Computed values

[HSEsol] trigonal TaAlN₂ (space group P3m1), (112̄0)-oriented surface, slab thickness = 4.7 Å (remark: doubtful): electron affinity = 2.93 eV
[r2SCAN+D3(BJ)] monoclinic SrHOBr (space group C2/m): theoretical smallest direct gap = 5.115 eV
[AM05] CoSi4 (space group I4/mmm), Pd substituting for Co, 1 in 5: density of states within about 0.4 eV of the Fermi level = 0.281 states/eV per atom
[GGA-PBEsol] tetragonal SrRu₂SiP (space group I4mm), (100)-oriented surface, slab thickness = 8.2 Å: work function = 3.97 eV
[r²SCAN] Heusler ScCo₂Sn, Ta incorporated on the Sc sublattice (TaSc), site fraction 1/8: density of states within about 0.4 eV of the Fermi level = 0.427 states/eV per atom, spin polarisation near the Fermi level = 23.48 %, net spin moment of the cell = 10.45 μB, largest spin moment on one atom = 0.957 μB
[r²SCAN] tetragonal Sn₂Si₅C (space group I4̄): hole mass (harmonic mean over directions) = 0.301 m_e, shear modulus (Hill average) = 65.24 GPa, Young's modulus (Hill average) = 159.4 GPa, elastic constant C11 = 161.3 GPa, elastic constant C12 = 59.58 GPa, elastic constant C13 = 66.38 GPa
[LDA] monoclinic V₇Mo₂ (space group C2/m): density of states within about 0.2 eV of the Fermi level = 1.371 states/eV per atom
[PET-OMAD-S (machine-learned potential)] tetragonal Ni₅InTe (space group P4/mmm), neutral vacancy on the Te sublattice (VTe), pure-element reservoirs, 28-atom supercell: defect formation energy = 3.56 eV
[LDA] orthorhombic BiCoO₃ (space group Pnma), (001)-oriented surface, slab thickness = 10.6 Å: work function = 4.59 eV
[r²SCAN] tetragonal HfTiNbPd (space group P4mm), (110)-oriented surface, slab thickness = 11.5 Å: density of states within about 0.2 eV of the Fermi level = 1.122 states/eV per atom
[GGA-PBEsol] monoclinic CoPt₂Ge₄ (space group C2/m), (010)-oriented surface, slab thickness = 8.3 Å: surface energy = 1.41 J/m2
[GGA-PBEsol] cubic MnRuCoGa (space group F4̄3m), Al incorporated on the Ga sublattice (AlGa), site fraction 1/8: substitution energy = -0.49 eV
[r²SCAN] rhombohedral Mg₄Pt₂Ag (space group R3̄m), neutral vacancy on the Ag sublattice (VAg), pure-element reservoirs, 28-atom supercell: defect formation energy = 0.63 eV
[BEEF-vdW] trigonal Sc₃Zn₂Ga (space group P3̄m1), (112̄0)-oriented surface, slab thickness = 9.3 Å (remark: doubtful: it includes the strain energy of another functional's geometry): surface energy = 1.32 J/m2
[HSE06] tetragonal Y₅SnSe₄ (space group I4/m), (100)-oriented surface, slab thickness = 13.7 Å: work function = 2.74 eV
[GGA-PBEsol] orthorhombic Mg₃Zn₉Al₂ (space group Immm), (001)-oriented surface, slab thickness = 11.7 Å: surface energy = 0.94 J/m2
[WC] rhombohedral Hf₂Nb₂VC₅ (space group R3̄m): density of states within about 0.4 eV of the Fermi level = 0.331 states/eV per atom
[rMS-RPBEl] La2PdAs (space group Cmcm): density of states within about 0.2 eV of the Fermi level = 0.643 states/eV per atom
[SevenNet-l3i5 (machine-learned potential)] CuIn2Se3Cl (space group Cm), (010) surface, 8.2 Å film: surface energy = 0.34 J/m2
[r²SCAN] V₂Pt₃S₃Se₇, two-dimensional structure (remark: doubtful): electron affinity = 5.12 eV
[SevenNet-l3i5 (machine-learned potential)] rhombohedral Ru₂Co₂NiAl₅ (space group R3̄m): volume = 12.5 Å³/atom
[HSE06] KLaSiSe4 (space group P21), Ga substituting for Si, 1 in 4: substitution energy = 1.18 eV
[GGA-PBEsol] cubic FeCoNiAl (space group F4̄3m), Ru incorporated on the Co sublattice (RuCo), site fraction 1/8: substitution energy = 0.20 eV
[r²SCAN] HfSe₃, neutral vacancy on the Se sublattice (VSe) (4-fold site) in a sheet, 32-atom cell, Hf-rich growth conditions (remark: doubtful): defect formation energy = 1.28 eV